DFT results

Q: What does GGA-PBE give for Pt6NiPdSi8 (#6)?
A: The average distance between Ni and its 10 nearest neighbours is 2.609 Å and the average distance between Pd and its 10 nearest neighbours is 2.684 Å.

Q: What does GGA-PBE give for NiPt3GeSi3 (#6)?
A: The average distance between Ni and its 10 nearest neighbours is 2.613 Å and the average distance between Pt and its 10 nearest neighbours is 2.692 Å.